1. H-covered Si(001)-2×1 with rebonded SB steps, reaction GeH2(g) + H* → GeH3* (insertion in a surface bond) at a surface Si atom that is rebonded to a step, 4.73 nm² cell: rev-vdW-DF2//r²SCAN+rVV10 (remark: not checked against measurements) adsorption energy before reaction (negative if bound) -0.97 eV, reaction energy (from the separated reactants to the product) -1.99 eV
2. single-silanol-terminated (101) surface of α-cristobalite SiO₂ with a hydroxyl density of 4.9 nm⁻², etch step (*O)3SiF + SF4(g) → (*O)2SiF2 + *OSF3 (SF4 breaking the Si-O back bond), computational cell spanning 1.63 nm² in the surface plane: r²SCAN+rVV10 (remark: not checked against measurements) adsorption energy before reaction (negative if bound) -0.59 eV, reaction energy (from the separated reactants to the product) 0.45 eV